DFT results

We ran HSE on MnPtGeO6 (P-31c) and found that its computed minimum direct band gap is 1.29 eV and its computed band-gap energy (incl. SOC) is 1.24 eV.
When Cd2 Hg1 S2 Se1 (#36) is calculated with HSE, the computed minimum direct band gap is 1.39 eV, the computed band-gap energy (incl. SOC) is 1.34 eV and the computed smallest direct gap including spin–orbit coupling (SOC) is 1.34 eV.
We ran HSE on C15H11ClO2 (P-1) and found that its computed minimum direct band gap is 3.73 eV and its computed band-gap energy (incl. SOC) is 3.66 eV.
We ran HSE on Cd2 H1 O5 P1 (#2) and found that its computed minimum direct band gap is 4.16 eV and its computed band-gap energy (incl. SOC) is 4.07 eV.
We ran HSE on Y3MnAlS7 (yttrium manganese aluminum sulfide) (#173) and found that its computed minimum direct band gap is 2.97 eV.
We ran GW (G₀W₀@r2SCAN) on O1 S1 Zn2 (#122) and found that its computed minimum direct band gap is 2.85 eV, its Z_VBM is 0.77, its Z factor at the conduction band edge is 0.82, its computed band-gap energy (incl. SOC) is 2.85 eV and its computed smallest direct gap including spin–orbit coupling (SOC) is 2.85 eV. In experiments on ZnO0.5S0.5 (alloy), the band gap is 2.6 eV (films by pulsed laser deposition and ALD).
When MnZrSe3 (C2/m) is calculated with HSE, the computed minimum direct band gap is 1.07 eV.
When RbOsF8 (rubidium osmium fluoride) (#129) is calculated with HSE, the computed minimum direct band gap is 2.89 eV.
When NaCo2AlF8 (P2/m) is calculated with r2SCAN+U, the computed minimum direct band gap is 4.04 eV.
When La2 O10 Te2 W1 (#15) is calculated with HSE, the computed minimum direct band gap is 4.87 eV, the computed band-gap energy (incl. SOC) is 4.79 eV and the computed smallest direct gap including spin–orbit coupling (SOC) is 4.83 eV.
When BaSrNiF6 (barium strontium nickel fluoride) (#163) is calculated with HSE, the computed minimum direct band gap is 6.56 eV.
When CH3N2ORb (#61) is calculated with HSE, the computed minimum direct band gap is 5.95 eV and the computed band-gap energy (incl. SOC) is 5.95 eV.
When MnSnF4 (manganese tin fluoride) (#15) is calculated with HSE, the computed minimum direct band gap is 4.05 eV and the computed band-gap energy (incl. SOC) is 4.02 eV.
We ran r²SCAN on Ca2CeThN4 (P2/m) and found that its computed minimum direct band gap is 1.60 eV and its computed band-gap energy (incl. SOC) is 1.11 eV.
When TlYO3 (thallium yttrium oxide) (#148) is calculated with HSE, the computed minimum direct band gap is 3.19 eV, the computed band-gap energy (incl. SOC) is 2.92 eV and the computed smallest direct gap including spin–orbit coupling (SOC) is 3.19 eV.
When As2 Cu1 In3 Se2 (#115) is calculated with HSE, the computed minimum direct band gap is 0.47 eV, the computed band-gap energy (incl. SOC) is 0.38 eV and the computed smallest direct gap including spin–orbit coupling (SOC) is 0.38 eV.
We ran HSE on C24H34N2O12 (#2) and found that its computed minimum direct band gap is 3.11 eV and its computed band-gap energy (incl. SOC) is 3.06 eV.
We ran HSE on Ba2 H2 O1 (#72) and found that its computed minimum direct band gap is 3.60 eV and its computed band-gap energy (incl. SOC) is 3.49 eV.
We ran r2SCAN+U on YCoF5 (yttrium cobalt fluoride) (#15) and found that its computed minimum direct band gap is 3.99 eV.
We ran HSE on C14H18Br2N2Pd (#2) and found that its computed minimum direct band gap is 3.76 eV and its computed band-gap energy (incl. SOC) is 3.63 eV.
We ran HSE on GdYI6 (gadolinium yttrium iodide) (#5) and found that its computed minimum direct band gap is 3.39 eV and its computed band-gap energy (incl. SOC) is 2.90 eV.
When C16H28CoN10O10 (#2) is calculated with HSE, the computed minimum direct band gap is 4.72 eV.
When BaNiF6 (barium nickel fluoride) (#166) is calculated with HSE, the computed minimum direct band gap is 4.36 eV and the computed band-gap energy (incl. SOC) is 4.31 eV.
We ran HSE on Cs1 Fe1 O8 Se2 (#164) and found that its computed minimum direct band gap is 3.63 eV.
When S2 Se1 Sr3 (#164) is calculated with GW (G₀W₀@r2SCAN), the computed minimum direct band gap is 4.65 eV, the Z_VBM is 0.79, the Z factor at the conduction band edge is 0.83, the computed band-gap energy (incl. SOC) is 4.03 eV and the computed smallest direct gap including spin–orbit coupling (SOC) is 4.59 eV.
We ran HSE on BeTe (beryllium telluride) (#166) and found that its computed minimum direct band gap is 3.47 eV, its computed band-gap energy (incl. SOC) is 2.21 eV and its computed smallest direct gap including spin–orbit coupling (SOC) is 3.14 eV. Experimentally, BeTe (F-43m) has a band gap of 2.8 eV (indirect). Experimentally, BeTe (zinc blende, F-43m) has a smallest direct gap of 4.1 eV (300 K, optical reflection).
When Al2WO6 (aluminum tungsten oxide) (#162) is calculated with HSE, the computed minimum direct band gap is 4.27 eV, the computed band-gap energy (incl. SOC) is 3.73 eV and the computed smallest direct gap including spin–orbit coupling (SOC) is 4.22 eV.
When Cr1 Na2 Sb1 Te4 (#10) is calculated with HSE, the computed minimum direct band gap is 0.40 eV.
We ran HSE on As1 Ga1 O1 Sr1 (#186) and found that its computed minimum direct band gap is 2.15 eV and its computed band-gap energy (incl. SOC) is 2.05 eV.
When As1 Br1 O4 Th1 (#12) is calculated with HSE, the computed minimum direct band gap is 4.44 eV, the computed band-gap energy (incl. SOC) is 4.42 eV and the computed smallest direct gap including spin–orbit coupling (SOC) is 4.42 eV.
We ran r²SCAN on K2EuTa5O15 (potassium europium tantalum oxide) (#55) and found that its computed minimum direct band gap is 0.44 eV and its computed band-gap energy (incl. SOC) is 0.33 eV.
We ran HSE on C7H6CuIN4 (P-1) and found that its computed minimum direct band gap is 2.52 eV, its computed band-gap energy (incl. SOC) is 2.43 eV and its computed smallest direct gap including spin–orbit coupling (SOC) is 2.46 eV.